Computed values

rev-vdW-DF2//r2SCAN+rVV10 gives HNEtMe adsorbed on amorphous SiO2 with 4.1 OH per nm² (coverage 0.69 per nm², reacted: C3H10N (with H from the surface, unbound)) (remark: the same calculation in r2SCAN+rVV10 missed its lab check; one small patch, and a learned potential made the glass; the surface is metastable, as it has a lower form; other products may be lower) a reactive adsorption energy E_ads vs. gas-phase adsorbate (more negative = stronger binding) of -1.18 eV. optB88-vdW//rev-vdW-DF2 predicts that the reaction Rh(cod)* → Rh(cyclo[CH2CH2CHCHCH2CHCHCH])* + H* on Rh(111) precovered with 4.0 N per nm² (1.01 nm² cell, cod: 1,5-cyclooctadiene) (remark: this method puts whole depositions too far uphill) has a reaction energy with each species adsorbed separately of 0.62 eV. RPBE gives diffusion of the Si self-interstitial along the (110) twin boundary in MnP-type NiSi (remark: not checked against measurements; the defect's lowest form includes an antisite, and might come apart) an energy change on moving the defect from bulk NiSi to the boundary (negative if energetically favourable) of -0.51 eV. r2SCAN+rVV10//rev-vdW-DF2 predicts that the decomposition of Al(C₂H₅)₃* to Al(C₂H₅)₂* + C₂H₅* on Al-terminated RuAl(100) with an overlayer of 14.9 Al atoms nm⁻² (simulation cell of 1.07 nm² in the surface plane) (remark: the same calculation in rev-vdW-DF2 missed its lab check on clean surfaces' barriers; the layer is metastable; no saddle, as the path falls straight to the products) has an Ea,app along the proposed path (gas-phase reactant as reference) of -1.41 eV.